Formula & Symmetry & Method & Remark & ΔH$_f$ [eV atom⁻¹] \\
\hline
K3Sc3TeSe5 & Cm & TM & - & -1.62 \\
K2MnCl4Br2 & I4/mmm & r2SCAN+rVV10 & doubtful: it includes the strain energy of another functional's geometry & -1.68 \\
Al$_4$CuPdY$_2$ & Amm2 & optB86b-vdW & doubtful: it includes the strain energy of another functional's geometry & -0.66 \\
CaLaPt & Cmcm & r2SCAN+rVV10 & - & -0.81 \\
BiLuO$_8$V$_2$ & I-4 & r²SCAN & - & -2.67 \\
Br$_6$Pb$_2$Sn & R-3m & LDA & - & -1.12 \\
CuNiSn$_4$ & P4/mmm & SevenNet-0 (machine-learned potential) & - & -0.10 \\
Co$_6$LuMgTi$_4$ & I4/mmm & r²SCAN & doubtful & -0.34 \\
Al$_3$CuSi$_2$Zr$_3$ & P-62m & HSE06 & doubtful: it includes the strain energy of another functional's geometry & -0.69 \\
CSnTi$_2$ & R3m & r²SCAN & - & -0.81 \\
I$_4$In$_2$Se & I4/mmm & PBEsol & - & -0.38 \\
GaNiV$_4$ & Cmmm & PBEsol & - & -0.09 \\